Cd2Zn3S3Se2 in R3m by DFT (r2SCAN) -> lowest optical phonon at the zone centre (negative if imaginary) 28.96 cm⁻¹